Simulation summary

| Compound | Space group | Case | Method | Theoretical VBM–CBM gap [eV] |
|---|---|---|---|---|
| VSn2 | #180 | (0001) facet, 9.7 Å slab | HSE12 | 0.0 |